Calculated properties

PBEsol run on Pb2SnNb3O9 in P-3m1, -1% uniaxial strain along [11-20] finished: D(E) averaged from about 0.4 eV below to about 0.4 eV above E_F = 0.357 states/eV per atom, E_strain = 0.177 meV per atom, uniaxial stress (+ tensile, − compressive) = -0.354 GPa
PBEsol run on ScRh₆C₂S₂ in No. 6, +3% biaxial strain in the (100) plane, other dimensions held finished: D(E) averaged from about 0.4 eV below to about 0.4 eV above E_F = 0.612 states/eV per atom, E_strain = 22.48 meV per atom, average in-plane stress (tensile positive) = 8.408 GPa
LDA run on Mn₂HgS₃ in No. 44, no spin finished: D(E) averaged from about 0.4 eV below to about 0.4 eV above E_F = 0.819 states/eV per atom
PBE+D3(BJ) run on Lu₂Zn₁₇ in No. 166, +2.4% biaxial strain in the (0001) plane finished: D(E) averaged from about 0.4 eV below to about 0.4 eV above E_F = 0.235 states/eV per atom